DFT results

Q: What does DD-PBE0 on HSE06 geometries give for the C_O–Lu_Hf pair in monoclinic hafnium oxide (space group P21/c, no. 14) (charge 0, spin 1/2, on the O site with 3 Hf at a mean 2.08 Å, about C1 symmetry, nucleus: Hf with 6 O at 2.07 to 2.27 Å and 1 C at 2.22 Å, 2.22 Å from the atom with the most spin) (remark: the isotropic part lacks core polarization)?
A: The isotropic ¹⁷⁷Hf hyperfine coupling a is -19.5 MHz and the axial ¹⁷⁷Hf hyperfine coupling b (A∥ = a + 2b) is 1.27 MHz.